Computed values

Calculations on the Si–Cl complex (Si_Al–Cl_O) in alpha-alumina (R-3c) (charge +1, spin 1/2, about C1 symmetry, nucleus: Si with 3 O at 1.68 to 1.73 Å and 1 Cl at 2.38 Å, part of the defect and with the most spin) with r2SCAN on HSE06 geometries (remark: this charge is never the stable one) yield a local spin population from Voronoi analysis of 0.524 electrons.

Calculations on the C–C complex (C_O–C_O) in o-hafnium oxide (Pca21) (charge -1, spin 1/2, on the O site with 4 Hf at a mean 2.18 Å and the O site with 4 Hf at a mean 2.18 Å, about C1 symmetry, nucleus: Hf with 6 O at 2.05 to 2.42 Å and 1 C at 2.52 Å, 2.52 Å from the atom with the most spin) with HSE06 (remark: the electron may be partly the host's own) yield a local spin population from Voronoi analysis of 0.056 electrons, a s-orbital spin population in the atom's PAW sphere of 0.002 electrons, a spin-up minus spin-down p occupation in the atom's PAW sphere of 0.004 electrons and a Nd↑ − Nd↓ in the atom's PAW sphere of 0.040 electrons.

Calculations on As on Si's site next to Ga on Si's site in α-quartz SiO2 (P3221) (charge -1, spin 1/2, about C1 symmetry, nucleus: Si with 4 O at 1.60 to 1.63 Å, 2.96 Å from the atom with the most spin) with DD-PBE0 on HSE06 geometries (remark: this charge is never the stable one) yield a local spin population from Voronoi analysis of -0.001 electrons.

Calculations on the Hf–Al complex (Hf_Si–Al_Si) in beta-silicon nitride (P63/m) (charge 0, spin 1/2, about Cs symmetry, nucleus: Si with 4 N at 1.73 to 1.75 Å, 3.26 Å from the atom with the most spin, mean of 2 alike) with DD-PBE0 on HSE06 geometries yield a local spin population from Voronoi analysis of -0.001 electrons.

Calculations on Sn replacing P in GaP (gallium phosphide) (charge 0, spin 1/2, about C1 symmetry, nucleus: P with 4 Ga at 2.34 to 2.37 Å, 3.91 Å from the atom with the most spin) with r2SCAN on HSE06 geometries yield a local spin population from Voronoi analysis of 0.057 electrons.

Calculations on Ni replacing La in A-type lanthanum oxide (charge -2, spin 1/2, about C1 symmetry, nucleus: La with 7 O at 2.37 to 2.75 Å, 4.63 Å from the atom with the most spin) with PBEsol on HSE06 geometries yield a local spin population from Voronoi analysis of 0.006 electrons.

Calculations on Pd replacing Ga in GaAs (gallium arsenide) (charge -1, spin 1, about C3v symmetry, nucleus: Ga with 4 As at 2.42 to 2.46 Å, 4.09 Å from the atom with the most spin, mean of 3 alike) with DD-PBE0 on HSE06 geometries (remark: the ground state is unsure; sensitive to the k-mesh) yield a local spin population from Voronoi analysis of 0.006 electrons.

Calculations on the Mg–Al complex (Mg_Si–Al_Si) in 4H-silicon carbide (P63mc) (4H polytype, charge -1, spin 1, on the hexagonal site of Si and the quasi-cubic site of Si, about Cs symmetry, nucleus: Si with 4 C at 1.82 to 1.90 Å, 1.82 Å from the atom with the most spin, mean of 2 alike) with r2SCAN on HSE06 geometries yield a local spin population from Voronoi analysis of 0.003 electrons.